{"compound": "the reaction MoHCp(CO)3* + O* → MoH(cyclo[CCHCHCHCH])(CO)3* + OH* on Mo(110) precovered with 11.4 O per nm²", "system": "1.75 nm² cell", "method": "rev-vdW-DF2", "remark": "this method missed its lab check on clean surfaces' barriers; the layer has a lower arrangement that the search missed; the barrier may be far too high, as the path may not begin at the reactant's lowest pose; the layer rearranges into a higher form than its reference, and a lower one may exist; the clean surface's cell may differ in width", "difference in gas-referenced transition-state energy between the covered and clean surfaces (covered − clean) [eV]": 2.81}